Task: estimate the r²SCAN on HSE06 geometries result for Zr on Y's site in cubic Y2O3 [Ia-3] (charge 0, spin 1/2, on the Y site with 6 O at a mean 2.28 Å, about C3 symmetry, nucleus: Y with 6 O at 2.25 to 2.33 Å, 3.52 Å from the atom with the most spin, mean of 3 alike) (remark: hardly checked against measurements for such a metal; the isotropic part lacks core polarization).
Answer: ⁸⁹Y isotropic hyperfine coupling constant -4.47 MHz and anisotropic ⁸⁹Y hyperfine parameter b (A∥ = a + 2b) 0.10 MHz